Formula & Symmetry & Theory & Reciprocal of the direction-averaged inverse hole effective mass [m0] \\
\hline
ordered Sn$_{0.5}$Si$_{0.5}$C & #186 & GGA-PBE & 0.485 \\